First-principles data

hexagonal CaRh₃SnGe in P-6m2, #187 by r2SCAN -> density of states at the Fermi level 0.39 per eV per atom
ThSi2-type barium digermanide in I4₁/amd, #141 by r2SCAN -> density of states at the Fermi level 0.37 per eV per atom
orthorhombic La₃Mn₂Ge₇ in Cmmm, #65 by r2SCAN -> density of states at the Fermi level 0.60 per eV per atom
tetragonal Mg₂PdAu in P4/mmm, #123 by r2SCAN -> density of states at the Fermi level 0.30 per eV per atom
tetragonal BaNi₂P₂ in I4/mmm, #139 by r2SCAN -> density of states at the Fermi level 0.66 per eV per atom
hexagonal ScMn₆Sn₄Ge₂ in P6/mmm, #191 by r2SCAN -> density of states at the Fermi level 0.55 per eV per atom
tetragonal VNi₂Pt in I-4m2, #119 by r2SCAN -> density of states at the Fermi level 0.71 per eV per atom
Cu4GaP10 in R3m by r2SCAN -> density of states at the Fermi level 0.29 per eV per atom
Fr3MnH6 in Fm-3m by r2SCAN -> density of states at the Fermi level 0.21 per eV per atom
tetragonal YNi₄Au₈ in I4/mmm, #139 by r2SCAN -> density of states at the Fermi level 0.53 per eV per atom
hexagonal Ti₄InAlC₂ in P-6m2, #187 by r2SCAN -> density of states at the Fermi level 0.30 per eV per atom
orthorhombic Zr₂Pt₅Si₃ in Cmc2₁, #36 by r2SCAN -> density of states at the Fermi level 0.36 per eV per atom
monoclinic NiIrTe₄ in P2/m, #10 by r²SCAN+rVV10 -> density of states at the Fermi level 0.33 per eV per atom
monoclinic Cu₂SBr₂ in C2/m, #12 by r2SCAN -> density of states at the Fermi level 0.55 per eV per atom
rhombohedral Rb₄CaPu₃O₈ in R-3m, #166 by r²SCAN+U -> density of states at the Fermi level 0.28 per eV per atom
CuAuGa2 in Imm2 by r2SCAN -> density of states at the Fermi level 0.26 per eV per atom
Sr4MnFe3O12 in Im-3m by r²SCAN+U -> density of states at the Fermi level 0.16 per eV per atom
LaAuSb in P63/mmc by r²SCAN+rVV10 -> density of states at the Fermi level 0.036 per eV per atom
tetragonal Mg₂Pt₅CuB₂ in P4/mbm, #127 by r2SCAN -> density of states at the Fermi level 0.17 per eV per atom
orthorhombic YRuAl in Pnma, #62 by r2SCAN -> density of states at the Fermi level 0.64 per eV per atom
DyRh3C in Pm-3m by r2SCAN -> density of states at the Fermi level 0.097 per eV per atom
tetragonal Ta₃W₂Fe in P4/mmm, #123 by r2SCAN -> density of states at the Fermi level 0.51 per eV per atom
orthorhombic CaIn₂Bi₂ in Cmcm, #63 by r²SCAN+rVV10 -> density of states at the Fermi level 0.42 per eV per atom
rhombohedral YCo₂Ni in R-3m, #166 by r2SCAN -> density of states at the Fermi level 0.50 per eV per atom